Simulation summary

crystal & symmetry & case & functional & result \\
\hline
In$_{3}$GaSe$_{3}$S & P3m1, trigonal & - & PBE+D3(BJ) & formation energy -0.5 eV per atom \\
Na2TaSbO6 & R-3 & - & SevenNet-l3i5 (machine-learned potential) & elastic constant C44 59.57 GPa; Poisson's ratio (Hill average) 0.275; longitudinal speed of sound in a polycrystal 6.270 km/s; transverse speed of sound in a polycrystal 3.492 km/s; elastic Debye temperature 505.0 K \\
GeTiO4 & F-43m & -1.5% biaxial strain in the (001) plane & B3LYP & calculated smallest direct gap 6.319 eV \\
MgZnO2 & P3m1 & - & PET-OMAD-S (machine-learned potential) & energy relative to the Pmm2 structure 4.50 meV/atom \\